DFT results

* Sr$_4$PbSn [P2$_1$/m]: r2SCAN+rVV10 total magnetic moment per atom 0.00 Bohr magnetons per atom
* CuCl [I4$_1$/amd]: r²SCAN total magnetic moment per atom 0.00 Bohr magnetons per atom